Calculated properties

- PoTe$_3$Se$_8$ [P2/m]: HSE06+D3(BJ) (remark: doubtful: it includes the strain energy of another functional's geometry) mixing energy relative to TeSe$_2$ and PoSe$_2$ in the R-3m structure 2.645 meV per atom